Calculated properties

crystal	space group	system	method	displacement of surface arsenic atoms away from the middle of the slab [Å]
NiAsO2	P2/c	(100) surface, ending in half a plane of As over O	DFT-r2SCAN	-0.32